## SiC (space group No. 156)
revPBE results
remark: doubtful: it includes the strain energy of another functional's geometry
energy relative to the P63mc structure: 0.96 meV/atom